MgHf4InC2 (space group P-6m2); DFT (PBEsol); density of states within about 0.2 eV of the Fermi level: 0.500 states/eV per atom; shear modulus (Hill average): 56.83 GPa; Young's modulus (Hill average): 147.0 GPa; elastic constant C11: 260.2 GPa; elastic constant C12: 74.53 GPa; elastic constant C13: 47.90 GPa
Sr2CuZn (space group R3m); HISS; density of states within about 0.2 eV of the Fermi level: 0.544 states/eV per atom; mean Fermi velocity: 5.909 10⁵ m/s
RuNiCu4 (space group P4/mmm); DFT (r2SCAN); density of states within about 0.2 eV of the Fermi level: 0.657 states/eV per atom; Drude plasma energy (mean over directions): 5.665 eV; Drude plasma energy (in the basal plane): 6.299 eV; Drude plasma energy (along c): 4.114 eV; resistivity times mean free path, ρλ (mean over directions): 7.959 10⁻¹⁶ Ω m²; resistivity times mean free path, ρλ (in the basal plane): 6.383 10⁻¹⁶ Ω m²
Ag5Li (space group Pmmm); DFT (LDA); density of states within about 0.2 eV of the Fermi level: 0.250 states/eV per atom
YZnSi (space group I41md), constrained to the LaZnSi lattice; DFT (r2SCAN); density of states within about 0.2 eV of the Fermi level: 0.406 states/eV per atom; Drude plasma energy (mean over directions): 3.918 eV; Drude plasma energy (in the basal plane): 3.962 eV; Drude plasma energy (along c): 3.828 eV; resistivity times mean free path, ρλ (mean over directions): 18.67 10⁻¹⁶ Ω m²; resistivity times mean free path, ρλ (in the basal plane): 18.31 10⁻¹⁶ Ω m²
Mo2IrCuAl2 (space group F222); r²SCAN+SOC; density of states within about 0.2 eV of the Fermi level: 0.406 states/eV per atom
TiV2 (space group Fd-3m); r²SCAN+rVV10; density of states within about 0.2 eV of the Fermi level: 2.679 states/eV per atom
Hf3MoCN3 (space group Pm-3m); WC; density of states within about 0.2 eV of the Fermi level: 0.486 states/eV per atom; spin polarisation near the Fermi level: 8.99 %; largest spin moment on one atom: 0.541 μB
Si3C2Ge (space group I-4m2); DFT (PBEsol); density of states within about 0.2 eV of the Fermi level: 0.197 states/eV per atom; Drude plasma energy (mean over directions): 4.771 eV; Drude plasma energy (in the basal plane): 5.631 eV; Drude plasma energy (along c): 2.207 eV; resistivity times mean free path, ρλ (mean over directions): 18.03 10⁻¹⁶ Ω m²; resistivity times mean free path, ρλ (in the basal plane): 13.06 10⁻¹⁶ Ω m²
Zn2C (space group P63/mmc); DFT (LDA); density of states within about 0.2 eV of the Fermi level: 0.345 states/eV per atom
HfNi2Si2 (space group I4/mmm), under uniaxial strain of +1% in the [001] direction; hybrid DFT (HSE06); density of states within about 0.2 eV of the Fermi level: 0.345 states/eV per atom; energy relative to the unstrained cell: 0.775 meV/atom; uniaxial stress, positive in tension: 1.585 GPa
RhCu2Al (space group P4/mmm); LDA (VWN); density of states within about 0.2 eV of the Fermi level: 0.240 states/eV per atom; mean Fermi velocity: 6.456 10⁵ m/s
Ru5Ge2Si3 (space group P4/mmm); HSE12s; density of states within about 0.2 eV of the Fermi level: 0.102 states/eV per atom
InAl2PAs2 (space group Immm); PBEsol+SOC; density of states within about 0.2 eV of the Fermi level: 0.371 states/eV per atom
α-VIr (space group Cmmm); DFT (PBEsol); density of states within about 0.2 eV of the Fermi level: 0.679 states/eV per atom; mean Fermi velocity: 2.760 10⁵ m/s; shear modulus (Hill average): 129.0 GPa; Young's modulus (Hill average): 338.8 GPa; Poisson's ratio (Hill average): 0.313; longitudinal speed of sound in a polycrystal: 5.606 km/s
RbIn2 (space group Imma), constrained to the CsIn2 lattice; DFT (PBEsol); density of states within about 0.2 eV of the Fermi level: 0.693 states/eV per atom
V4Mo (space group R-3m), 12 GPa; rev-vdW-DF2; density of states within about 0.2 eV of the Fermi level: 1.284 states/eV per atom
WMoRh2 (space group Cmmm); DFT (LDA); density of states within about 0.2 eV of the Fermi level: 0.536 states/eV per atom
ZnIr2Sn2 (space group P-3m1), constrained to the MgIr2Sn2 lattice; hybrid DFT (HSE06); density of states within about 0.2 eV of the Fermi level: 0.317 states/eV per atom
Mg2LaCu2 (space group I4/mmm); DFT (r2SCAN); density of states within about 0.2 eV of the Fermi level: 0.635 states/eV per atom; Drude plasma energy (mean over directions): 5.388 eV; Drude plasma energy (in the basal plane): 5.406 eV; Drude plasma energy (along c): 5.353 eV; resistivity times mean free path, ρλ (mean over directions): 10.74 10⁻¹⁶ Ω m²; resistivity times mean free path, ρλ (in the basal plane): 10.82 10⁻¹⁶ Ω m²
MnBeGeSiAs4 (space group I-4); DFT (PBEsol); density of states within about 0.2 eV of the Fermi level: 0.174 states/eV per atom; spin polarisation near the Fermi level: -3.70 %; largest spin moment on one atom: 3.862 μB
D019 WCo3 (space group P63/mmc), +1.5% biaxial strain in the (10-10) plane; optB88-vdW; density of states within about 0.2 eV of the Fermi level: 0.775 states/eV per atom; spin polarisation near the Fermi level: -8.05 %; largest spin moment on one atom: 0.382 μB
La2Rh3Ge (space group R-3m); hybrid DFT (HSE06); density of states within about 0.2 eV of the Fermi level: 0.414 states/eV per atom
InAl3N2As2 (space group Cm); DFT (LDA); density of states within about 0.2 eV of the Fermi level: 0.137 states/eV per atom
Ir5CuAl4 (space group P4/mmm), constrained to the Ni5CuAl4 lattice; DFT (PBEsol); density of states within about 0.2 eV of the Fermi level: 0.241 states/eV per atom
Ti2AuNi3Al2 (space group P-4m2); DFT (r2SCAN); density of states within about 0.2 eV of the Fermi level: 0.756 states/eV per atom
TaNi (space group P4/nmm); MS-B86bl; density of states within about 0.2 eV of the Fermi level: 0.533 states/eV per atom; mean Fermi velocity: 4.414 10⁵ m/s
HfTa3CN3 (space group P3m1); hybrid DFT (HSE06); density of states within about 0.2 eV of the Fermi level: 0.320 states/eV per atom
rock salt niobium carbide (space group Fm-3m), shear strain of +1.8% between the [110] and [001] directions; LDA (VWN); density of states within about 0.2 eV of the Fermi level: 0.371 states/eV per atom; mean Fermi velocity: 7.937 10⁵ m/s
LaW2Si2C (space group P4/mmm); hybrid DFT (HSE06); density of states within about 0.2 eV of the Fermi level: 0.289 states/eV per atom; shear modulus (Hill average): 129.1 GPa; Young's modulus (Hill average): 317.3 GPa; elastic constant C11: 461.2 GPa; elastic constant C12: 90.69 GPa; elastic constant C13: 88.53 GPa
Hf2Nb3Pt (space group R-3m); MS-B86bl; density of states within about 0.2 eV of the Fermi level: 0.726 states/eV per atom
Mo4Rh3Pt (space group Cmm2); DFT (r2SCAN); density of states within about 0.2 eV of the Fermi level: 0.606 states/eV per atom